PBEsol predicts that orthorhombic WMo (Cmmm) (+2% equibiaxial strain in (001)) (remark: doubtful: the k-mesh, or the interpolation on it, may be too coarse) has a mean density of states in a window of roughly ±0.2 eV centred on EF of 0.531 states/eV per atom.